First-principles data

* model 2 of the a-SiO2/a-InGaZnO4 interface with a nearby O vacancy and added H, 6.6 Å into the amorphous InGaZnO4 from interface 1: r²SCAN (remark: one site in one model; a nearby site is lower; a lower state of another sort isn't counted; a lower structure may be missing; the passivant doesn't stay bonded at the defect; includes a wider rearrangement of the stack; its depth differs with its charge; not checked against measurements) binding energy (positive if bound) relative to interstitial H 5.0 Å into the amorphous InGaZnO4 (Fermi level at the VBM of amorphous InGaZnO4) 1.76 eV